Within r2SCAN, CoDySn [Pnma, No. 62] is found to have a states at the Fermi level of 0.51 per eV per atom.

Within r2SCAN+rVV10, Bi5Pt2 [C2/c, No. 15] is found to have a states at the Fermi level of 0.45 per eV per atom.

Within r2SCAN, InSn2 [C2/m, No. 12] is found to have a states at the Fermi level of 0.50 per eV per atom.

AgSc2Y6 [P42/mnm, No. 136] was studied in r2SCAN, where its states at the Fermi level equals 1.12 per eV per atom.

Within r2SCAN, Al2Pt2Sr3 [Pbcm, No. 57] is found to have a states at the Fermi level of 0.50 per eV per atom.

Within r2SCAN, Ge2Sc6SnTe3 [C2/m, No. 12] is found to have a states at the Fermi level of 0.16 per eV per atom.

Within r2SCAN+U, CaBi4Cu3O12 [Im-3] is found to have a states at the Fermi level of 0.13 per eV per atom.

Within r2SCAN, Ba9Pb3N2 [P-3m1] is found to have a states at the Fermi level of 0.22 per eV per atom.